AlScN2(10-10) surface [R-3m, No. 166] (3.5 Å film) was studied in GGA-PBE, where its IP equals 4.22 eV.
Within LDA, a (0001)-oriented film of GeO2 (about 10 Å thick, with Se for the outermost O) is found to have an IP of 5.59 eV.
Al4N3F3(100) surface [C2, No. 5] (16.4 Å film) was studied in HSE06@PBE, where its IP equals 5.70 eV.
Within GGA-PBE, the (0001) surface of alpha-Al2O3 [R-3c] (4.4 Å film) is found to have an IP of 5.54 eV.